Simulation summary

PBEsol+D3(BJ) predicts that Ag₂Ca (P6/mmm) (remark: doubtful: it relaxed to a cell whose proportions differ from the given one's by over 8%) has a near-Fermi-level density of states (DOS, window half-width ≈ 0.2 eV) of 0.337 states/eV per atom, an average v_F of 8.609 10⁵ m/s, an isotropic shear modulus μ (Hill approximation) of 25.49 GPa, an E_VRH of 67.22 GPa, an elastic tensor component C11 of 131.8 GPa and an elastic tensor component C12 of 79.91 GPa. DFT (PBEsol) predicts that Nb7Ni6 (R-3m) (-1% uniaxial strain along [1-100]) has an atomic volume of 14.0 Å^3/atom. rVV10 predicts that aluminium nitride (Fm3̄m) (uniaxially strained by +1.5% along [001]) has a m_e* of 0.38 m_0. PET-OMat-S (machine-learned potential) gives CoRhTaZn (F4̄3m) (remark: doubtful: the cell is unstable against strain in DFT) a B_0 of 197 GPa. DFT (PBEsol) gives BaLaNO (R3m) ((0001) plane strained biaxially by -2.4%, remaining dimensions unchanged) a m_e* of 0.70 m_0. DFT (r2SCAN) gives Ge₃Y (Cmcm) (under an applied pressure of 2 GPa) a calculated band-gap energy of 0.00 eV. DFT (PBEsol) predicts that CdLi₂Se₄Si (I4̄2m) has a lowest q = 0 optical phonon frequency ν_opt (minus sign if imaginary) of 52.07 cm⁻¹, a mean high-frequency relative permittivity of 5.874 and a directionally averaged long-wavelength refractive index of 2.424. hybrid DFT (HSE06) predicts that Al₃Pt₅ (Cmmm) has a near-Fermi-level density of states (DOS, window half-width ≈ 0.2 eV) of 0.249 states/eV per atom. DFT (PBEsol) gives Zr3Pt2NiGe3 (P3m1) a m_e* of 1.11 m_0. BEEF-vdW gives ZnGaSnBi3 (Imm2) a near-Fermi-level density of states (DOS, window half-width ≈ 0.2 eV) of 0.195 states/eV per atom. r²SCAN-L predicts that AlN₃Nb₄ (P6₃/mmc) has a near-Fermi-level density of states (DOS, window half-width ≈ 0.4 eV) of 0.460 states/eV per atom. r²SCAN+D3(BJ) gives CuPdSr₄Zn₂ (P6̄m2) (in the unit cell of Ba₄PdCuZn₂) a B_0 of 10 GPa. PBEsol+SOC predicts that CoSi₂V₂ (P4/mbm) has a calculated band-gap energy of 0.00 eV. rVV10 gives C₃H₃BrO₂ (Cmc2₁) a calculated band-gap energy of 2.76 eV. hybrid DFT (HSE06) gives LaO₄SrV (Fmm2) (remark: doubtful: it includes the strain energy of another functional's geometry) an E_f of -3.12 eV/atom. DFT (PBEsol) gives Mn₅Ta₄V (P4/mmm) (biaxially strained by +2% in the (001) plane) an atomic volume of 13.8 Å^3/atom. hybrid DFT (HSE06) gives Ge₂Ru₄Si₂TaZr₂ (Immm) an E_f of -0.75 eV/atom. DFT (PBEsol) gives Mo₃Ti₄ (R3̄m) an elastic tensor component C33 of 209.0 GPa, an elastic tensor component C44 of 49.19 GPa, a Poisson's ratio (Voigt–Reuss–Hill average) of 0.393, a polycrystalline longitudinal elastic wave velocity v_l of 5.610 km/s, a speed of sound (shear waves, polycrystal) of 2.355 km/s and a Debye temperature from elastic constants of 317.4 K. hybrid DFT (HSE06) gives CaIn2As (P4/mmm) an atomic volume of 25.0 Å^3/atom. hybrid DFT (HSE06) gives CoNi4 (I4/m) a near-Fermi-level density of states (DOS, window half-width ≈ 0.2 eV) of 0.282 states/eV per atom, a spin polarisation in the vicinity of the Fermi level of -32.29 % and a highest spin magnetic moment among all atomic sites of 2.131 Bohr magnetons. PBEsol0 gives SnZnSe2 (I-42d) a calculated smallest direct gap of 1.979 eV. rigid-ion Morse (force field) predicts that Zr3TiO8 (P-43m) (at 7.5 GPa) has an atomic volume of 10.8 Å^3/atom. vdW-DF predicts that La6SbBi5 (C2/m) (+0.75% uniaxial strain along [100]) has a calculated band-gap energy of 0.00 eV. MACE-MPA-0 (machine-learned potential) predicts that Na₂O₂Sr (P3̄m1) has an isotropic shear modulus μ (Hill approximation) of 41.31 GPa, an E_VRH of 102.3 GPa, an elastic tensor component C11 of 121.7 GPa, an elastic tensor component C12 of 38.70 GPa, an elastic tensor component C13 of 40.07 GPa and an elastic tensor component C33 of 105.7 GPa.